DFT results

When Cr at the (11-22)[1-100] symmetric tilt grain boundary in hcp Ru (substituting for Ru 1.2 Å from the boundary plane, one solute atom per 0.95 nm²) is calculated with r2SCAN (remark: this method missed its lab check), the E_seg vs. substitutional solute in bulk Ru (E_seg < 0: segregation favored) is -0.07 eV.